First-principles data

With LAK on r2SCAN geometries, we obtain for an O atom (bonded to 2 In and 1 Zn; to 2 In, 1 Ga and 1 Zn without the defect; 2.17 Å from the defect) at interstitial H (charge +1; as a hydroxyl; nearest metals Zn at 2.5 Å, Zn at 2.5 Å, In at 2.8 Å, In at 2.8 Å and Ga at 2.9 Å) in amorphous InGaZnO₄ with a low mass density of 5.24 g cm⁻³ (remark: such values missed their lab check; a learned potential made the glass; includes a lasting rearrangement of the glass) a ¹⁷O quadrupolar coupling constant C_Q of 2.35 MHz.